Calculated properties

Formula, Space group, Theory, Result
Rh₂CdZn, Fm-3m, r2SCAN meta-GGA, cell volume per atom 14.9 Å3/atom
Mo5NiP2, P42, r2SCAN+rVV10, net magnetic moment μ 0.00 μB per atom
barium monoferrite (BaFe₂S₄), -, r2SCAN meta-GGA, formation energy -1.16 eV atom⁻¹
TaSiN₃, P6₃/mmc, r2SCAN meta-GGA, formation energy -0.97 eV atom⁻¹
pentanickel tetraphosphide (Ni₅P₄), P3m1, r2SCAN meta-GGA, net magnetic moment μ 0.00 μB per atom
Ta₄Nb₂C₅, C2/m, r2SCAN meta-GGA, G 179 GPa; E 440 GPa
Ni₄RhTaO₈, Immm, r2SCAN+U, bulk modulus B_0 136 GPa
Mn₂SnGe, P1, r2SCAN meta-GGA, formation energy -0.08 eV atom⁻¹